Computed values

A V(P)⁰ center (next to 1 P) in WMoP₃As (space group No. 8) (36-atom cell, from the pure elements) was studied in PET-OMat-S (machine-learned potential), where its formation energy equals 2.4 eV.
A S(Te)⁰ center (site 2 of 2) in Mg₆S₃SeTe₂ (space group No. 25) (24-atom cell, from the pure elements) was studied in MACE-MPA-0 (machine-learned potential), where its formation energy equals -0.9 eV.
Within DFT (PBE), a V(O)⁰ center in Zn₂HfO₄ (space group No. 227) (28-atom cell, from the pure elements) is found to have a formation energy of 5.1 eV.
A V(O)⁰ center (site 4 of 4) in ordered Hf₀.₅Zr₀.₅O₂ (space group No. 7) (24-atom cell, from the pure elements) was studied in DFT (PBEsol), where its formation energy equals 6.2 eV.
Within PET-OMAD-S (machine-learned potential), a neutral Ge vacancy (next to 3 Pt) in La2PtZnGe2 (space group P-6m2) (24-atom cell, from the pure elements) is found to have a formation energy of 2.1 eV.
Within PET-OMat-S (machine-learned potential), a Se(Te)⁰ center in PtSeTe (space group No. 156) (27-atom cell, from the pure elements) is found to have a formation energy of 0.1 eV.
A Cuᵢ⁰ center in ordered PbTe₀.₂₅Se₀.₇₅ (space group No. 221) (32-atom cell, from the pure elements) was studied in DFT-LDA (remark: doubtful: it includes the strain energy of another functional's geometry), where its formation energy equals 1.2 eV.
Within MACE-MPA-0 (machine-learned potential), a V(N)⁰ center (site 2 of 3) in ordered Sc₀.₈In₀.₂N (space group No. 166) (30-atom cell, from the pure elements) is found to have a formation energy of 3.6 eV.
Within DFT (PBEsol), a neutral S-on-Sn antisite in Pb3SnS4 (space group P4/mmm) (32-atom cell, from the pure elements) is found to have a formation energy of 3.0 eV.
Within DFT (PBEsol), a V(Si)⁰ center in ordered Sn₀.₂Si₀.₈C (space group No. 82) (30-atom cell, from the pure elements) is found to have a formation energy of 8.1 eV.
Within DFT (PBEsol), a neutral Mg vacancy (next to 9 Mg and 3 Pb) in Mg5Pb (space group R32) (24-atom cell, Mg-rich) (remark: doubtful) is found to have a formation energy of 0.5 eV.
A Si(Ge)⁰ center (site 3 of 3) in ordered Ge₀.₇₅Si₀.₂₅O₂ (space group No. 3) (24-atom cell, from the pure elements) was studied in DFT (PBEsol), where its formation energy equals -3.0 eV.
An Al(Cu)⁰ center in PtNiCuAl₃ (space group No. 99) (24-atom cell, from the pure elements) was studied in DFT (r2SCAN), where its formation energy equals 1.2 eV.
Within DFT-LDA, a C(Ge)⁰ center in Si₂CGe (space group No. 160) (under +0.5% of biaxial strain in the (0001) plane (on the ordered crystal's own axes), 28-atom cell, from the pure elements) (remark: doubtful: it includes the strain energy of another functional's geometry) is found to have a formation energy of -0.2 eV.
A V(N)⁰ center (site 3 of 3) in Ti₂CN (space group No. 38) (24-atom cell, from the pure elements) was studied in DFT (PBEsol), where its formation energy equals 3.1 eV.
Within DFT-LDA, a Zrᵢ⁰ center in hcp Zr (36-atom cell, from the pure elements) (remark: doubtful: it includes the strain energy of another functional's geometry) is found to have a formation energy of 1.8 eV.
A V(Si)⁰ center (site 5 of 10) in SnPbSi₁₀Ge₁₂ (space group No. 1) (24-atom cell, from the pure elements) was studied in MACE-MPA-0 (machine-learned potential), where its formation energy equals 1.5 eV.
A V(O)⁰ center in ordered Mg₀.₅Zn₀.₅O (space group No. 115) (32-atom cell, from the pure elements) was studied in DFT (PBE) (remark: doubtful: it includes the strain energy of another functional's geometry), where its formation energy equals 4.4 eV.
Within PET-OMAD-S (machine-learned potential), a neutral C-on-N antisite in TiHfCN (space group P4/mmm) (under +0.5% of biaxial strain in the (001) plane (on the ordered crystal's own axes), 32-atom cell, from the pure elements) is found to have a formation energy of 2.0 eV.
Within r2SCAN+rVV10, a V(Te)⁰ center in ordered WSe₁.₅Te₀.₅ (space group No. 164) (36-atom cell, from the pure elements) (remark: doubtful: it includes the strain energy of another functional's geometry) is found to have a formation energy of 2.5 eV.
Within MACE-MPA-0 (machine-learned potential), a V(Pd)⁰ center (8-fold site) in SrPd₅ (space group No. 191) (36-atom cell, Pd-rich) is found to have a formation energy of 1.3 eV.
A V(Ti)⁰ center in TiSiO₄ (space group No. 82) (24-atom cell, from the pure elements) was studied in DFT (PBEsol) (remark: doubtful: it includes the strain energy of another functional's geometry), where its formation energy equals 16.7 eV.
Within PET-OMat-S (machine-learned potential), a neutral W vacancy (next to 2 Ge and 8 Si) in W2GeSi3 (space group Amm2) (36-atom cell, from the pure elements) is found to have a formation energy of 3.0 eV.
Within DFT (r2SCAN), a V(O)⁰ center (site 2 of 3) in Ti₃Se₂O₄ (space group No. 5) (27-atom cell, from the pure elements) (remark: doubtful: it includes the strain energy of another functional's geometry) is found to have a formation energy of 6.2 eV.
A V(O)⁰ center (4-fold site) in HfZr₂TiO₈ (space group No. 82) (24-atom cell, from the pure elements) was studied in RPBE (remark: doubtful: it includes the strain energy of another functional's geometry), where its formation energy equals 5.1 eV.
Within DFT (PBE), a V(Al)⁰ center (site 3 of 3) in ordered Ga₀.₅Al₀.₅As (space group No. 1) (24-atom cell, from the pure elements) is found to have a formation energy of 3.6 eV.
Within SevenNet-l3i5+D3(BJ) (machine-learned potential), a V(Li)⁰ center in KLiAgI₃ (space group No. 25) (24-atom cell, from the pure elements) is found to have a formation energy of 2.2 eV.
Within GFN1-xTB (tight binding), a V(Cu)⁰ center in Cu (27-atom cell, from the pure elements) is found to have a formation energy of 0.2 eV. Experiment gives Cu (fcc, Fm-3m) a vacancy formation energy of 1.17 eV (differential dilatometry).
A S(Se)⁰ center in ordered CdS₀.₇₅Se₀.₂₅ (space group No. 156) (32-atom cell, from the pure elements) was studied in DFT (PBE) (remark: doubtful: it includes the strain energy of another functional's geometry), where its formation energy equals -0.3 eV.
Within PET-OMat-S (machine-learned potential), a v(Se)⁰ center in VMoS₂Se₂ (space group No. 187) (24-atom cell, from the pure elements) (remark: doubtful: it includes the strain energy of another functional's geometry) is found to have a formation energy of 1.6 eV.
Within MACE-MPA-0 (machine-learned potential), a neutral Ir vacancy in IrO2 (space group P42/mnm) (24-atom cell, O-rich) is found to have a formation energy of 0.0 eV.
Within DFT (PBE), a Sn(Sb)⁰ center in a sheet of SnScSbTe₄ (28-atom cell, from the pure elements) (remark: doubtful: it includes the strain energy of another functional's geometry) is found to have a formation energy of -0.3 eV.